Computed values

crystal; space group; case; method; remark; result
Fe-Co-Ni compound FeCo3Ni; R3m; manganese substitutional on iron, on 1 of 7 sublattice sites; r²SCAN; doubtful; substitution energy 0.13 eV
Zr2MoO6; C2/m; -; MACE-MPA-0+D3(BJ) (machine-learned potential); -; bulk modulus 200 GPa
NbSiSb; P4/nmm; (100) surface, 7.3 Å film; GGA-PBEsol; -; surface energy 1.86 J/m²
AuAg3In; R3m; -; HSE; doubtful: it includes the strain energy of another functional's geometry; formation energy 0.01 eV per atom
Mg-Pt-In compound MgPt2In; I4/mmm; -; GGA-PBEsol; -; "elastic constant C13 135.6 GPa; elastic constant C33 218.8 GPa; elastic constant C44 78.39 GPa; Poisson's ratio (Hill average) 0.325; longitudinal speed of sound in a polycrystal 4.223 km/s; transverse speed of sound in a polycrystal 2.149 km/s"
Ta-Ni compound Ta3Ni; Pm-3n; iron substitutional on nickel, on 1 of 8 sublattice sites; DFT-LDA; doubtful: it includes the strain energy of another functional's geometry; substitution energy -0.23 eV
Ge3Sn2Te5; Cm; (010) facet, slab thickness = 8.5 Å; GGA-PBEsol; -; electron affinity 4.08 eV
Sr-Rh-Bi compound SrRh2Bi2; P2_1/m; (100) facet, slab thickness = 9.6 Å; r²SCAN; -; "mean distance to the nearest neighbour 2.752 Å; distance between the film's outermost nuclei 7.746 Å; shortest distance between two atoms 2.604 Å"
indium aluminum phosphide InAlP2; Aem2; lead substitutional on indium (site 1 of 2), on 1 of 8 sublattice sites; PET-MAD-S 1.6 (machine-learned potential); -; substitution energy 1.42 eV
Bi5S2SbTe7; Cm; -; r²SCAN+D3(BJ); -; computed smallest direct gap 0.782 eV
D03 Fe3Ge; -; zinc substitutional on germanium, on 1 of 8 sublattice sites; GGA-PBEsol; -; "lattice constant a 5.636 Å; mean distance from the doped site to its 8 nearest neighbours 2.462 Å; change in volume per atom 0.228 %"
Sc-Hf-Al compound Sc4HfAl2; R-3m; -; MS1; doubtful: it includes the strain energy of another functional's geometry; formation energy -0.21 eV per atom